Calculated properties

According to PBE0-D3(BJ) on r2SCAN+rVV10 geometries, the reaction Zr-O + NH3 → Zr-NH2 + H-O of one molecule with one Zr-O bond in non-crystalline ZrSiO4 (single typical site: bond length 1.99 Å, Zr under attack with 6 O neighbors, departing O with 3 Zr neighbors and angles to the bond of 107° and 119°) (remark: a learned potential made the glass; the attacked bond doesn't fully break) has a computed band gap E_g at Γ for the transition structure of 5.96 eV and a computed E_g(Γ) of the product cell of 6.06 eV.
According to transition-state theory on RPBE with r2SCAN+rVV10's prefactor, a single Os adatom on the Rh(100) surface (remark: the same calculation in r2SCAN+rVV10 missed its lab check on barriers; the prefactor is assumed, and may be tenfold off) has an adatom-surface atom exchange rate per path at 25 °C of 260 s⁻¹, an adatom-surface atom exchange rate per path at 100 °C of 27000 s⁻¹, an adatom-surface atom exchange rate per path at 250 °C of 5.2e+06 s⁻¹ and an adatom-surface atom exchange rate per path at 400 °C of 9.6e+07 s⁻¹.
At the rev-vdW-DF2 level, an ordered monolayer of the sulfonic acid C12H26O3S (R-SO3H → RSO3* + ½ H2, R = dodecyl) on bare Al(111) substrate (4.84 molecules/nm², 1 per cell) (remark: this kind of calculation missed its lab check; such tilts were far too large) shows a tail-group tilt (from surface normal) of 36 °.
According to ωB97X-D3(BJ), the product complex of the gas-phase ligand exchange Ta(CH3O)5 + AlCl3 → Ta(CH3O)4Cl + Al(CH3O)Cl2 (singlet) has an Al-O bond distance (bond that forms during the reaction) of 1.79 Å and a MBO of the Al–O bond that forms in the reaction of 0.75.
At the GGA-PBEsol level, PtCoO2 (space group R-3m) (delafossite structure, in shear on (0001) along [01-10], other stresses relaxed) shows a Cauchy shear stress at 1.4% shear strain of 1.16 GPa, a Cauchy shear stress at 3.5% shear strain of 2.91 GPa, a Cauchy shear stress at 7% shear strain of 5.84 GPa, a Cauchy shear stress at 10.5% shear strain of 8.85 GPa, a Cauchy shear stress at 14% shear strain of 11.9 GPa and a Cauchy shear stress at 17.5% shear strain of 15.2 GPa.
According to HISS, the vacancy-gallium pair (V_{O}–Ga_{Al}) in sapphire (Al2O3) (total magnetic moment 0 μB for q = +2 and 1 μB for q = +1, metastable configuration at q = +2) (remark: one charge is never the lowest (negative U); such barriers missed their lab check, and real ones can be far lower) has a Marcus electron-capture barrier, q = +2 of 2.19 eV, a classical hole capture barrier at charge +1 from the configuration coordinate diagram of 0.78 eV and a nonradiative hole capture barrier in the Marcus approximation, charge state +1 before capture of 0.72 eV.
At the rev-vdW-DF2 level, the band of the antisymmetric Hf-O stretch of O bonded to two Hf (one mode per cell) at the reacting site after the step O-HfCl3* + H2O → O-HfCl2(OH)* + HCl (earlier: HfCl4 binds at O-H and loses Cl as HCl) on amorphous HfO2 surface carrying 6.7 × 10¹⁴ OH/cm² (cell area 1.2 nm²) (remark: not checked against measurements; one small patch, and a learned potential made the glass; the product may have lower forms) shows an integrated IR absorption intensity per cell, polarised along the surface normal of 120 km/mol.
According to DD-PBE0 on HSE06 geometries, chromium replacing boron in cubic BN (charge 0, spin 3/2, about C2v symmetry, nucleus: N with 3 B at 1.49 to 1.53 Å and 1 Cr at 1.81 Å, 1.81 Å from the atom with the most spin, mean of 2 alike) has an isotropic hyperfine parameter A_iso of ¹⁴N of -1.41 MHz, a nitrogen-14 anisotropic hyperfine parameter (A∥ − a)/2 of 1.11 MHz, a ¹⁴N NQCC of -2.52 MHz and an atomic spin population (Voronoi partitioning) of 0.053 electrons.
At the GGA-PBEsol level, Zr diffusion along the coincidence-site-lattice interface between Cu(111) and Ta-terminated WC-structured TaN(0001) (4:3 coincidence cell, rotation angle 30°, TaN strained by -0.6% and -0.6%) (remark: the same calculation in r2SCAN missed its lab check; an idealized interface) shows an activation energy for migration of the Zr–vacancy pair on Cu sites along [-101] of 0.84 eV and an activation energy for migration of the Zr–vacancy pair on Cu sites along [1-21] of 0.84 eV.
At the HSE level, the V_O + 2F defect close to the Si4O5N2/Si(001) interface (a-Si4O5N2 side of interface 1, d = 0.3 Å) (remark: one site in one model; one charge is only metastable; its depth differs with its charge; this method missed its lab check) shows a thermodynamic charge-state transition energy (+2/+1) from the top of the silicon valence band of -0.26 eV, a thermodynamic charge-state transition energy (+2/0) from the top of the silicon valence band of -0.71 eV and a thermodynamic charge-state transition energy (+1/0) from the top of the silicon valence band of -1.16 eV.
According to DD-PBE0 on HSE06 geometries, the nitrogen-carbon pair (N_{Ge}–C_{Ge}) in Ge (at the measured lattice, charge -2, spin 1/2, about C1 symmetry, nucleus: Ge with 3 Ge at 2.49 to 2.53 Å, with the most spin) (remark: probably depends on the cell's size) has an atomic spin population (Voronoi partitioning) of 0.154 electrons.
According to DD-RSH-CAM, selenium replacing nitrogen in Al7ScN8 (space group Cm) (chemically ordered alloy, 2a site, 4 Al neighbors, mean bond length 1.94 Å) has a nearest-neighbour Se–Al distance, charge state +1 of 2.33 Å and a Se dopant offset from the lattice site at q = +1 of 0.11 Å.
At the HSE level, the fluorine-tin pair (F_{i}–Sn_{Ga}) in GaN (charge +1, spin 1/2, about C1 symmetry, nucleus: Ga with 4 N at 1.94 to 1.95 Å, 1.95 Å from the atom with the most spin) (remark: the isotropic part lacks core polarization) shows a ⁶⁹Ga A-tensor eigenvalue of least magnitude of -73.8 MHz, a middle principal value of A(⁶⁹Ga) by magnitude of -75.4 MHz and a gallium-69 hyperfine parameter along the principal axis of strongest coupling of -80.5 MHz.
At the ωB97M-V/SMD//B3LYP-D4 with no outer waters and a literature proton hydration energy level, the aqueous redox couple [Ce(H3SiO4)(H2O)7]³⁺/[Ce(H3SiO4)(H2O)7]²⁺, written as [Ce(H3SiO4)(H2O)7]³⁺ + e⁻ ⇌ [Ce(H3SiO4)(H2O)7]²⁺ (ligand, in any protonation state: silicate) (remark: this method missed its lab check; the method's mean absolute error on like measurements is 0.49 V) shows a standard redox potential (vs. SHE) of 2.15 V.
According to r²SCAN, an O atom (bonded to 1 In, 1 Ga and 1 Zn; 3.73 Å from the defect) at an O vacancy (charge 0; the missing O was bonded to 1 In and 2 Ga; nearest metals Ga at 1.8 Å, In at 1.8 Å, Ga at 2.6 Å, Ga at 3.3 Å and Ga at 3.3 Å) in amorphous In-Ga-Zn-O (In:Ga:Zn = 1:4:1) (remark: such values missed their lab check; a learned potential made the glass) has a ¹⁷O NMR quadrupolar coupling parameter C_Q of -3.87 MHz and a quadrupolar asymmetry parameter η_Q of 0.83.
At the r2SCAN on HSE06 geometries level, the vacancy-niobium pair (V_{O}–Nb_{Zr}) in monoclinic ZrO2 (charge 0, spin 1/2, on the O site with 4 Zr at a mean 2.21 Å, about C1 symmetry, nucleus: O with 1 Nb at 2.04 Å and 2 Zr at 2.07 to 2.14 Å, 2.04 Å from the atom with the most spin) (remark: in a test radical the isotropic part was over 25% off the all-electron value) shows a Fermi contact hyperfine coupling a_iso of ¹⁷O of -3.10 MHz and a uniaxial hyperfine constant b of the oxygen-17 nucleus (A∥ = a + 2b) of -4.39 MHz.